ZnCaGe (space group P-6m2, no. 187), (11-20) face, 4.2 Å thick film
functional: DFT-PBEsol
surface energy: 1.04 J/m²

B2PAs (space group I-42d, no. 122), (110) face, 11.5 Å thick film
functional: TASK
electron affinity: 4.76 eV